Simulation summary

Ti4CoSn [P4/mcc], indium at the tin position, site fraction 1/4
functional: r2SCAN+SOC
substitution energy: 0.40 eV

BaNiGe [Pnma], Sb substituting for Ge, 1 in 8
functional: vdW-DF2
remark: doubtful: it includes the strain energy of another functional's geometry
substitution energy: -0.38 eV

ordered Al0.5Ga0.5 [Amm2], cadmium at the aluminum position (next to 8 Al and 2 Ga), site fraction 1/15
functional: PBEsol
substitution energy: 0.26 eV

Sc2InC [R-3m], tin at the indium position, site fraction 1/7
functional: PBEsol
substitution energy: -0.59 eV

ordered Ni2Ge0.5Si0.5 [P4mm], iron at the nickel position (12-fold site), site fraction 1/16
functional: r2SCAN
substitution energy: 1.36 eV

Cd4Zn2S3Te3 [P1], silver at the cadmium position (site 3 of 4), site fraction 1/8
functional: PBEsol
substitution energy: 1.26 eV

Sc3Se2 [Pnma], zirconium at the scandium position (site 2 of 3), site fraction 1/24
functional: PBEsol
substitution energy: 0.36 eV

Mn3Si [Fm-3m], Sb substituting for Mn (next to 8 Mn), 1 in 24
functional: r2SCAN
remark: doubtful: the cells may be in different spin or electronic states, so their differences needn't come from the stated change
substitution energy: -0.04 eV

YFe2Ge2 [I4/mmm], aluminum at the iron position, site fraction 1/10
functional: r2SCAN
remark: doubtful: it includes the strain energy of another functional's geometry
substitution energy: -0.76 eV

B11 TiAg, tin at the titanium position, site fraction 1/16
functional: SOGGA
remark: doubtful: it includes the strain energy of another functional's geometry
substitution energy: -0.41 eV

Hf2Ge [I4/mcm], iron at the germanium position, site fraction 1/8
functional: r2SCAN
substitution energy: 3.01 eV

L12 NbIr3, cadmium at the iridium position, site fraction 1/24
functional: r2SCAN+SOC
remark: doubtful: it includes the strain energy of another functional's geometry
substitution energy: 2.13 eV

AuAlS2 [Ibam], Cd substituting for Al, 1 in 8
functional: HSE06+D3(BJ)
remark: doubtful: it includes the strain energy of another functional's geometry
substitution energy: 2.52 eV

MgO2 [Pa-3], Li substituting for Mg, 1 in 16
functional: MACE-MPA-0 (machine-learned potential)
substitution energy: 2.68 eV

Ca2AgZn3Sn4 [C222], Ge substituting for Sn (site 3 of 3), 1 in 12
functional: PBEsol
substitution energy: -0.08 eV

Mg7Sn [I4/mmm], indium at the tin position, site fraction 1/9
functional: r2SCAN
substitution energy: 0.05 eV